Calculated properties

## monoclinic K15Bi17O32 (C2)
r²SCAN+rVV10 results
highest ²⁰⁹Bi NQR frequency: 317.7 MHz